1. gas-phase reaction e + LuH$_{2}$ → LuH + H⁺ + 2e: PBE0-D3(BJ)//ωB97X-D3(BJ) (remark: not checked against measurements) thermochemical onset at 0 K 15.96 eV
2. electron attachment to an isolated GaCl(NH$_{2}$)$_{2}$ molecule with dissociation into neutral GaCl(NH$_{2}$) and the NH$_{2}$⁻ anion: r²SCAN-D4//ωB97X-D3(BJ) (remark: not checked against measurements) thermochemical onset at 0 K 2.99 eV
3. reaction SnH$_{3}$(NCO)(g) + e⁻ → SnH$_{2}$(NCO)⁻(g) + H(g): CCSD(T)//ωB97X-D3(BJ) (remark: not checked against measurements) thermochemical onset at 0 K 0.44 eV
4. the gas-phase dissociative electron attachment e⁻ + Ir(dmae)2 → Ir(dmae) + dmae⁻, dmae: 2-dimethylaminoethoxo: B2GP-PLYP-D3(BJ)//ωB97X-D3(BJ) (remark: not checked against measurements) thermochemical onset at 0 K 4.11 eV
5. gas-phase dissociative electron attachment e⁻ + GaHMeCl → GaHMe + Cl⁻: CCSD(T)//ωB97X-D3(BJ) (remark: not checked against measurements) thermochemical onset at 0 K 1.13 eV
6. gas-phase dissociative electron attachment e⁻ + BMeI → BI + CH3⁻: B2GP-PLYP-D3(BJ)//ωB97X-D3(BJ) (remark: not checked against measurements) thermochemical onset at 0 K 3.11 eV
7. gas-phase dissociative electron attachment e⁻ + VCp2 → VCp⁻ + Cp: PBE0-D3(BJ)//ωB97X-D3(BJ) (remark: not checked against measurements; a ground state's spin is unsure) thermochemical onset at 0 K 4.56 eV
8. the gas-phase dissociative electron attachment e⁻ + SO2H2 → HSO2 + H⁻: r²SCAN-D4//ωB97X-D3(BJ) (remark: not checked against measurements) thermochemical onset at 0 K 2.09 eV
9. gas-phase ion-pair formation e⁻ + Mo(NtBu)2H → Mo(NtBu)H⁻ + NtBu⁺ (rearranged) + e⁻: B2GP-PLYP-D3(BJ)//ωB97X-D3(BJ) (remark: not checked against measurements; a ground state's spin is unsure; spin-contaminated) thermochemical onset at 0 K 10.59 eV
10. the gas-phase dissociative electron attachment e⁻ + Mo(EtCp)(CO) → Mo(CO) + EtCp⁻: ωB97M-V//ωB97X-D3(BJ) (remark: not checked against measurements) thermochemical onset at 0 K 2.47 eV
11. the gas-phase dissociative ionization e⁻ + C6F12O → CF3CF2C(O)C(CF3)2⁺ (rearranged) + F + 2 e⁻, parent molecule: perfluoro(2-methyl-3-pentanone): r²SCAN-D4//ωB97X-D3(BJ) thermochemical onset at 0 K 12.41 eV
12. the gas-phase dissociative ionization e⁻ + Ni(NMe2) → Ni + NMe2⁺ + 2 e⁻: PBE0-D3(BJ)//ωB97X-D3(BJ) (remark: not checked against measurements; the double hybrid and the other functionals disagree; a ground state's spin is unsure; the ion is taken intact, though it has a lower isomer) thermochemical onset at 0 K 10.77 eV
13. gas-phase reaction e + WF$_{2}$Cl$_{3}$ → WFCl$_{3}$ + F⁺ + 2e: r²SCAN-D4//ωB97X-D3(BJ) (remark: not checked against measurements) thermochemical onset at 0 K 22.33 eV
14. gas-phase ion-pair formation e⁻ + AsH2Et → AsHEt⁺ + H⁻ + e⁻: B2GP-PLYP-D3(BJ)//ωB97X-D3(BJ) (remark: not checked against measurements) thermochemical onset at 0 K 10.44 eV
15. gas-phase dissociative ionization e⁻ + MgCl(SMe) → Mg(SMe) + Cl⁺ + 2 e⁻: r²SCAN-D4//ωB97X-D3(BJ) (remark: not checked against measurements) thermochemical onset at 0 K 17.74 eV
16. gas-phase electron-impact dissociative ionization CrI + e⁻ → Cr⁺ + I + 2e⁻: r²SCAN-D4//ωB97X-D3(BJ) (remark: not checked against measurements; includes a large, rough spin-orbit shift) thermochemical onset at 0 K 9.96 eV